Simulation summary

With r2SCAN+rVV10 with HSE06 band edges, we obtain for a CuSe$_2$(001) contact to Cu$_2$O(111), lattice match 2 (remark: this method failed a lab check: a barrier's change between two metals on one substrate) an electron barrier of 1.02 eV and a hole barrier of 0.928 eV.
Calculations on Fm-3m TaC(100) on Pca21 HfO2(100) with r2SCAN+rVV10 with HSE06 band edges (remark: this method failed a lab check: a barrier's change between two metals on one substrate) yield an electron barrier of 1.66 eV and a hole barrier of 4.38 eV.
Calculations on a ZrSi contact on Si(111) with r2SCAN with HSE06 band edges (remark: this method failed a lab check: a barrier's change on adding atoms) yield an electron barrier of 0.264 eV and a hole barrier of 0.855 eV.
Calculations on WSi$_2$(110)/single-layer PtSe$_2$ with r2SCAN+rVV10 with HSE06 band edges (remark: this method failed a lab check: a barrier's change between two contacts, against spectra) yield an electron barrier of 0.883 eV and a hole barrier of 0.858 eV.
Calculations on a TiN(100) contact to SrN$_2$O$_6$(100) with r2SCAN+rVV10 with HSE06 band edges (remark: this method failed a lab check: a barrier's change between two metals on one substrate) yield an electron barrier of 0.695 eV and a hole barrier of 5.09 eV.
With r2SCAN with HSE06 band edges, we obtain for PtSi on AlSb(110) (remark: this method failed a lab check: a barrier's change between two contacts on one III–V crystal; this method failed a lab check: a barrier's change between two nitrides or other such compounds on Si or Ge) an electron barrier of 0.948 eV and a hole barrier of 0.623 eV.
With r2SCAN+rVV10 with HSE06 band edges, we obtain for Au(100)/single-layer SnSe$_2$ (remark: this method failed a lab check: a barrier's change between two contacts, against spectra) an electron barrier of 0.0282 eV and a hole barrier of 1.41 eV.
Calculations on a Zr$_2$Si(101) contact to AlN(10$\bar{1}$0) with r2SCAN+rVV10 with HSE06 band edges (remark: this method failed a lab check: a barrier's change between two metals on one substrate) yield an electron barrier of 2.50 eV and a hole barrier of 3.14 eV.
Calculations on a TaS$_2$(0001) contact to Si(111) with r2SCAN+rVV10 with HSE06 band edges (remark: this method failed a lab check: a barrier's change between two metals on one substrate) yield an electron barrier of 0.177 eV and a hole barrier of 0.939 eV.
With r2SCAN+rVV10 with HSE06 band edges, we obtain for a ThN(100) contact to hexagonal BN(0001) (remark: this method failed a lab check: a barrier's change between two metals on one substrate) an electron barrier of 0.771 eV and a hole barrier of 4.75 eV.
With r2SCAN+rVV10 with HSE06 band edges, we obtain for a W$_2$B(101) contact to Cu$_2$CdGeTe$_4$(110) (remark: this method failed a lab check: a barrier's change between two metals on one substrate) an electron barrier of 0.216 eV and a hole barrier of 0.309 eV.
Calculations on Fm-3m TiN(100) on P63mc BeO(10-10) with r2SCAN+rVV10 with HSE06 band edges (remark: this method failed a lab check: a barrier's change between two metals on one substrate) yield an electron barrier of 4.41 eV and a hole barrier of 5.19 eV.